Simulation summary

Compound & Space group & System & Method & D(E) averaged from about 0.4 eV below to about 0.4 eV above E$_F$ [states/eV per atom] \\
\hline
yttrium aluminum oxide Y$_6$Al$_2$O & Fm$\bar{3}$m, No. 225 & point defect Ge$_\text{Al}$, 12.5% Ge & r²SCAN & 0.885 \\